PET-OMAD-S (machine-learned potential) gives cubic zirconium carbide (+3% equibiaxial strain in (110), other strain components zero) an energy relative to the unstrained cell of 37.44 meV/atom and a mean in-plane stress, positive in tension of 13.90 GPa. HSE06+D3(BJ) predicts that Hf2SnPtSe8 (P2/m, No. 10) (under uniaxial strain of +1.2% in the [100] direction) has a calculated band gap of 0.00 eV.